First-principles data

r2SCAN+rVV10 predicts that CuCdSi$_3$As$_5$ [#1] has an E$_f$ of -0.11 eV atom⁻¹.
DFT-r2SCAN predicts that MnB [#141] has a rigidity modulus of 199 GPa and a Young's modulus E of 472 GPa.
r2SCAN+DMFT at 600 K with a fixed double counting predicts that Fe$_2$CoPd [#225] (double counting: fixed, bands: r2scan, kelvin: 600) has a magnetic-ion contribution to the states at the poorer edge of the DMFT gap (0 if there is no gap or a wide band sets it) of 0.00 % and an average long-lived magnetic moment of the Fe atoms from DMFT of 2.66 μB.
r2SCAN+rVV10 predicts that Cu3SF [P1] has an energy above the lowest-energy combination of other phases of 58 meV/atom and an electronic DOS g(E$_F$) of 0.09 per eV per atom.
r2SCAN+rVV10 gives Sc(AsF6)F2 [P212121] an E$_f$ of -3.06 eV atom⁻¹.
DFT-r2SCAN predicts that CdI2-type NiO$_2$ has a cell volume per atom of 10.2 Å3/atom.
DFT-r2SCAN predicts that Tc$_2$ZnSi$_3$ [#129] has a bulk modulus K of 195 GPa.
DFT-r2SCAN gives the (112) surface of Nb$_5$V$_2$N$_8$ [#63] an E$_{surf}$ of 2.07 J m⁻².
DFT-r2SCAN predicts that Mg$_2$TaO$_4$ [#1] (ISPIN = 1) has a cell volume per atom of 11.3 Å3/atom.
r2SCAN+rVV10 predicts that Zr$_2$WSe$_7$ [#11] has a cell volume per atom of 24.5 Å3/atom.
DFT-r2SCAN predicts that Fe$_2$Se$_3$ [#59] has an E$_f$ of -0.34 eV atom⁻¹.
DFT-r2SCAN gives K2O [I41/amd] an electronic part of the relative permittivity at the r²SCAN level of 3.30.
r2SCAN+U gives MgNi$_4$O$_8$ [#166] a rigidity modulus of 74 GPa and a Young's modulus E of 183 GPa.
DFT-PBEsol predicts that the (114) surface of MnTh2N4 [I4/mmm] has an E$_{surf}$ of 1.56 J m⁻².
r2SCAN+U gives NaCa$_5$Ni$_4$O$_{12}$ [#5] a rigidity modulus of 72 GPa and a Young's modulus E of 182 GPa.
DFT-r2SCAN predicts that Ba3Sn3N4 [P21/c] has a total magnetic moment per atom of 0.00 μB/atom.